Computed values

| compound | symmetry | system | method | remark | result |
|---|---|---|---|---|---|
| cluster of 3 silver atoms on a silanized, (101)-oriented α-cristobalite SiO2 substrate with 2.4 trimethylsilyloxy and 2.4 OH groups per square nanometre | - | lowest form found, unreacted with the surface | rev-vdW-DF2 | the same calculation in r2SCAN+rVV10 missed its lab check; may include a change of the surface itself; an atom lies within the surface | formation energy per atom with respect to bulk metal 1.58 eV; mean adsorption energy per atom relative to free atoms (positive = exothermic) 1.19 eV |
| the reaction Ir(hfac)(CO)2* → Ir(CF3C(O)CC(CF3)O)(CO)2* + H* on Ir(211) precovered with 4.4 Al per nm² | - | 1.82 nm² cell, hfac: hexafluoroacetylacetonate | harmonic transition-state theory on rev-vdW-DF2 | this method missed its lab check on clean surfaces' barriers; it may split as it lands; the barrier may be too high, as the path starts above the reactants' lowest state; may be too fast, as any rise to the separated fragments isn't counted | log10 k_fwd (s⁻¹) at 200 °C -1.5; log10 k_fwd (s⁻¹) at 300 °C 0.9; log10 k_fwd (s⁻¹) at 400 °C 2.5 |
| C | Fd-3m | C–Al defect pair (C_i–Al_C), charge 0, spin 1/2, about C1 symmetry, nucleus: C with 4 C at 1.48 to 1.60 Å, 2.16 Å from the atom with the most spin | PBEsol on HSE06 geometries | - | ¹³C Fermi contact term a 56.6 MHz; dipolar part of the ¹³C hyperfine interaction, (A∥ − A_iso)/2 5.60 MHz; ∫(ρ↑ − ρ↓) dV over the atom's Voronoi cell 0.044 electrons |
| clean Al(111) single-crystal surface | - | ordered monolayer of the carboxylic acid C13H10O2 (R-COOH → RCOO* + ½ H2, R = biphenyl-4-yl), 4.84 molecules per nm², 2 per cell | rev-vdW-DF2 | - | average number of bonds to the surface 2 per molecule; mean molecule–substrate oxygen–aluminum bond distance 1.92 angstrom |
| bilayer MoSi2N4 with parallel layers, slid halfway from AbBcBbA BcCaCcB toward AbBcBbA CaAbAaC stacking | - | at +4% biaxial strain, sites lettered from the bottom, anions in capitals | optB86b-vdW | not checked against measurements | energy relative to AbBcBbA BcCaCcB stacking 16.28 meV per unit cell; interlayer distance between facing atomic planes 3.062 angstrom |
| aqueous [VO(C6H4O2)(OH)2(H2O)]⁻ | - | distorted octahedral, singlet, ligand bound by 2 phenolic O; ligand, in any protonation state: catecholate | B3LYP-D4/C-PCM with no outer waters | - | distance from the most positive H to its bonded O atom 0.970 angstrom; zero-point vibrational energy (ZPVE) 369.2 kJ mol⁻¹; coordination number of V 6 |
| surface reaction TiBr4* + SiCl3* → TiBr3* + SiBrCl3* on an Si-terminated (210) slab of TiSi (axes b < c < a) | - | - | harmonic transition-state theory on r²SCAN+rVV10//rev-vdW-DF2 | the same calculation in rev-vdW-DF2 missed its lab check on barriers; only an estimate, as no saddle converged | log10 k_fwd (s⁻¹ per site, unit coverages) at 200 °C -1.2; log10 k_fwd (s⁻¹ per site, unit coverages) at 300 °C 1.2; log10 k_fwd (s⁻¹ per site, unit coverages) at 400 °C 2.8; log10 of the reverse rate constant in s⁻¹ at 300 °C, per site at unit coverages 12.1 |
| dissociation of adsorbed SiH3Cl into SiH2Cl* and H* on Si-terminated MoSi2(112) (tetragonal phase) bearing 4.0 PF3 per nm² | - | 1.24 nm² cell | harmonic transition-state theory on r²SCAN+rVV10//rev-vdW-DF2 | the same calculation in rev-vdW-DF2 missed its lab check on clean surfaces' barriers; an adsorbed state may be short-lived; the layer has a lower arrangement that the search missed; the search may have missed a lower arrangement of the layer | log10 k_fwd (s⁻¹) at 200 °C 7.3; log10 k_fwd (s⁻¹) at 300 °C 8.0; log10 k_fwd (s⁻¹) at 400 °C 8.5 |
| the reaction CH3* → CH2* + H* on Co/Si-terminated CoSi2(110) | - | - | harmonic transition-state theory on r²SCAN+rVV10//rev-vdW-DF2 | the same calculation in rev-vdW-DF2 missed its lab check on barriers | log10 k_fwd (s⁻¹) at 200 °C 7.8; log10 k_fwd (s⁻¹) at 300 °C 8.6; log10 k_fwd (s⁻¹) at 400 °C 9.2; log10 of the reverse rate constant in s⁻¹ at 300 °C, per site at unit coverages 6.7 |
| Ni | Fm-3m | step edge parallel to [010] between (100) terraces, unreconstructed, one layer high, from the vicinal (401) surface with terraces 6.9 Å wide | LDA on rescaled PBEsol geometries | such dipoles came out smaller than the few measured ones | step-edge dipole p_step per unit cell along the step (positive if the work function drops) 0.175 D |
| o-HfO2(100)/a-Al2O3 heterostructure | - | O atom (bonded to 3 Al at 1.77 to 1.78 Å; 3.8 Å into the amorphous Al2O3 from the interface) in a stack | r²SCAN ΔSCF on HSE06 geometries | atoms' shifts narrowly missed their lab check; one small model of the interface | O 1s core-level shift with respect to the mean binding energy in the a-Al2O3 interior 0.56 eV |
| non-crystalline Zr2Al2O7 | - | reaction Zr-O + H2 → Zr-H + H-O of one molecule with one Zr-O bond, at one 2.21 Å bond picked as typical, with the attacked Zr bonded to 7 O, and the leaving O to 2 Al and 1 Zr at angles of 97° and 139° to the bond | r²SCAN+rVV10 | a learned potential made the glass | ZPE correction to the energy of the unreacted molecule next to the bond (relative to the free gas and bare glass) 0.21 eV |